a Si dangling bond (backed by two Si and one O) with B in place of the Si near the interface of SiO2 on Si(001), 1.3 Å into the Si from interface 1 | HISS (remark: one site in one model; shallow levels aren't counted) | stable charge across the gap of Si: 0.00 e
B-substituted Si dangling-bond site (two Si and one O back-bonds) near the HfSiO4/Si(001) interface, distance from interface 2 0.6 Å, within Si, underside (001) face adjoining HfSiO4 | r2SCAN (remark: one site in one model; shallow levels aren't counted) | stable charge across the gap of Si: 0.00 e